Computed values

Sr<sub>2</sub>Ru<sub>2</sub>O<sub>7</sub> in Fd-3m, No. 227, (111) surface | r2SCAN meta-GGA | surface formation energy: 0.9 J/m^2
BaSrCa<sub>2</sub>Si<sub>2</sub> in Pmn2<sub>1</sub>, No. 31, (001) surface | r2SCAN meta-GGA | surface formation energy: 0.7 J/m^2
Co<sub>4</sub>Ni<sub>3</sub>B<sub>3</sub> in P6<sub>3</sub>mc, No. 186, (11-20) surface | r2SCAN meta-GGA | surface formation energy: 2.6 J/m^2
CuAs<sub>2</sub> in P2<sub>1</sub>/c, No. 14, (111) surface | r2SCAN meta-GGA | surface formation energy: 0.6 J/m^2